Computed values

formula	system	method	ε_HOMO(R = 0.8 Å) [eV]	ε_HOMO(R = 0.9 Å) [eV]	ε_HOMO(R = 1 Å) [eV]	ε_HOMO(R = 1.1 Å) [eV]	ε_HOMO(R = 1.2 Å) [eV]	ε_HOMO(R = 1.3 Å) [eV]
an isolated pair of neutral Cu and Re atoms	lowest electronic state found	scalar-relativistic r2SCAN	-4.80	-4.64	-4.53	-4.33	-4.66	-4.62